Computed values

formula	space group	case	functional	remark	calculated bandgap [eV]
HfTi7O16 (hafnium titanium oxide)	P1, #1	ε_[001] = +2%, uniaxial	HSE06	-	3.96
Pd3Co2In2	C2/m	-	MVS	-	0.00
MnFe4Pt3 intermetallic	Pm, #6	ε_biax = +2% in the (001) plane	HSE06	-	0.00
Li7VO6 (lithium vanadium oxide)	R3, #146	-	PBE0	-	3.97
NaSc2BiO6 (sodium scandium bismuth oxide)	R3, #146	-	HSE06	-	3.44
Al2Ga2N3Sb	R3m, #160	-	HSE06	-	0.00
Fe9Al2Zn intermetallic	P-3m1, #164	-	HSE06	-	0.00
Mg4Ge3Se5Te2	R3m	-	HSE06	-	1.02
FeSbTe	P2_1/c, #14	ε_[100] = +2.25%, uniaxial	MS2	-	0.39
Hf5Fe4Ge	P4/mmm	-	HISS	-	0.00
Cd5STe5Zn	Pmm2, #25	-	PBEsol	-	0.62
Ca2AgPt3 intermetallic	R-3m, #166	-	r2SCAN	-	0.00
Cu5Au5Sn2 intermetallic	P2, #3	10 GPa	HSEsol	-	0.00
PdCoPt4 intermetallic	Pmmm, #47	-	GAM	-	0.00
CaPbSnSrTe4	P2/m, #10	ε_[010] = +1%, uniaxial	MVS	-	1.87
Hf6N6TeS2	P-31m	-	HSE06	-	1.39
C3SiZr8	R-3m, #166	-	r2SCAN	-	0.00
VNi2Zn3 intermetallic	P4/mmm, #123	lattice parameters set to NbNi2Zn3 values	r2SCAN-L	-	0.00
Y2Cu4As5 (yttrium copper arsenide)	I4/mmm, #139	uniaxially strained by +1.6% along [110], zero transverse strain	MS-PBEl	-	0.00
Ni3Fe intermetallic	Pmmn, #59	-	HSE06	-	0.00
H2InCl5	P1	-	RS-DDH	-	6.98
WCu8 intermetallic	I4/mmm, #139	lattice parameters set to WIr8 values	vdW-DF-C09	-	0.00
CdMn2SSe2	Imm2, #44	-	PBEsol	not the ground state; doubtful: the gap is so narrow that the bands may be crossed or inverted	0.12
Sr2CrTaO6	P4/mcc	-	PBEsol+U	not the ground state	1.58